gaseous LaCl2(NCO)⁺, doublet, cation of: dichloro(isocyanato)lanthanum; ωB97X-D3(BJ); center-to-ligand d_min(La–Cl): 2.504 Å; longest center-to-ligand La–Cl distance: 2.606 Å; lanthanum–nitrogen distance: 2.401 Å; Cl-La-Cl bond angle: 111 deg; minimum bond angle θ(Cl–La–N): 62 deg; largest Cl–La–N bond angle: 109 deg
gaseous LaCl3(SMe2); PBE0-D3(BJ); shortest La-Cl bond length (center to ligand): 2.601 Å; upper end of the range of central La to ligand Cl distances: 2.612 Å; La-S bond length (central atom to ligand): 2.961 Å; IAO net atomic charge on the central lanthanum atom: 1.06 e; Bader partial charge on the La centre: 2.06 e